Computed values

When rhombohedral InGaZnO4 (IGZO) (R3m) (uniaxial [11-20] strain of +1.6%) is calculated with PBE, the cell length a is 3.358 Å, the cell parameter along the c axis is 26.03 Å, the mass density is 6.085 g/cm³, the mean distance to the closest neighbouring atom is 2.010 Å, the minimum distance from In to its nearest neighbors is 2.207 Å and the longest In–X distance (X = first-shell neighbor) is 2.234 Å. In the lab, InGaZnO4 (amorphous) shows a density of 5.9 g/cm³ (film, X-ray reflectivity).
We ran PBE+D3(BJ) on CdI2-type nickel dioxide ((0001) in-plane biaxial strain of +1.5%) (remark: doubtful) and found that its cell parameter along the c axis is 4.324 Å and its εzz (z normal to the (0001) plane) is -1.587 %.
When t-selenium (uniaxial [0001] strain of -2%) is calculated with PBE+D3(BJ), the hole eff. mass (directional harmonic avg.) is 0.239 m₀, the E(ε) − E(0) is 1.948 meV/atom and the uniaxial tensile stress (negative in compression) is -1.326 GPa. Measurements on unstrained Se (trigonal, P3121) find a hole mass of 1.4 m_e (density-of-states).
When orthorhombic ScTaO4 (scandium tantalate) (Pnc2) (uniaxial [001] strain of +1.6%) is calculated with PBE, the calculated energy band gap is 3.5 eV.
We ran PBE on monoclinic Sn4S5SeTe2 (Cm) ((010) in-plane biaxial strain of +4.5%) and found that its calculated energy band gap is 0.0 eV.
When SnPtS2Se2 (P2/m) is calculated with r2SCAN, the CBM effective mass is 0.66 m₀.
We ran PBEsol on gaspéite (nickel carbonate) (uniaxial [11-20] strain of +1%) (remark: doubtful) and found that its CBM effective mass is 7.57 m₀.
When tetragonal YHfRu2 (P4/mmm) ((001) in-plane biaxial strain of -3.6%) is calculated with PBE, the cell volume per atom is 18 A^3/atom.